[r²SCAN+SOC] Nb2V3W3 (Cmmm, no. 65): electronic density of states near the Fermi level (within about 0.4 eV) = 1.053 states/eV per atom, mixing energy relative to V5W3 and Nb5W3 in the Cmmm structure = 41.77 meV/atom
[HSE06] BrI2Na3 (Immm, no. 71), neutral iodine-on-bromine antisite (I_Br), 30-atom cell, from the pure elements (remark: doubtful: it includes the strain energy of another functional's geometry): ΔE_f = 0.55 eV
[HSE06] In3Te2, slab cut parallel to the (11-20) plane, about 9 Å thick, with Sc for the outermost In: electron affinity = 3.54 eV
[PBEsol] In2Se6Ta3 (C2, no. 5), neutral indium-on-tantalum antisite (In_Ta) (site 2 of 2), 33-atom cell: mean radial shift ⟨Δr⟩ of the defect's first neighbours (negative if inward) = 0.113 Å, largest displacement of a host atom = 0.172 Å
[PBEsol] AlBPSb (P3m1, no. 156): elastic constant C44 = 40.97 GPa, isotropic Poisson ratio (VRH) = 0.237, isotropic aggregate V_P = 6.417 km s⁻¹, transverse acoustic velocity v_T in polycrystalline form = 3.766 km s⁻¹, Debye temperature from elastic wave velocities = 463.1 K
[PBEsol] GaPt2Ti3 (P4/mmm, no. 123), neutral vacant gallium site (Va_Ga), 24-atom cell: electronic density of states near the Fermi level (within about 0.4 eV) = 1.019 states/eV per atom
[PBEsol] AsSc2 (P4/nmm, no. 129): electronic density of states near the Fermi level (within about 0.4 eV) = 0.772 states/eV per atom
[r²SCAN] SnGe3Si10 (R3m), Sb substituting for Ge (site 2 of 3), 1 in 9: electronic density of states near the Fermi level (within about 0.4 eV) = 0.154 states/eV per atom
[LDA+U] F5KMnRb (Pmmm, no. 47) (remark: doubtful): conduction-band effective mass = 3.35 m0
[r²SCAN0] Ga2O4Zn spinel: calculated width of the largest electronic gap close to E_F = 5.735 eV, calculated energy gap between occupied and unoccupied states = 5.735 eV
[r²SCAN] P3Ti4 (I-43d, no. 220), neutral vacant phosphorus site (Va_P), 28-atom cell, P-rich: ΔE_f = 2.96 eV
[PBEsol] As6Mg4Rh7 (Im-3m, no. 229), copper substituting for magnesium (Cu_Mg), 1 in 8: electronic density of states near the Fermi level (within about 0.4 eV) = 0.348 states/eV per atom
[HSE06] W2TiMoTe8 (Pmm2), neutral Ti-on-Te antisite (next to 1 Mo and 2 W), 24-atom cell, from the pure elements (remark: doubtful: it includes the strain energy of another functional's geometry): ΔE_f = 2.17 eV
[PBEsol] RuPd3Ge4 (Pm): electronic density of states near the Fermi level (within about 0.4 eV) = 0.330 states/eV per atom
[HSE06] AsCaHZn (R-3m, no. 166), (11-20)-oriented surface, 8.2 Å film: electron affinity = 2.50 eV
[HSE06+D3(BJ)] 2H-Se2W, carbon substituting for selenium (C_Se), 1 in 16: calculated width of the largest electronic gap close to E_F = 0.431 eV, calculated energy gap between occupied and unoccupied states = 0.431 eV; vs expt.: undoped Se2W (P63/mmc): band gap 1.16 eV (single crystal, indirect, photocurrent spectroscopy)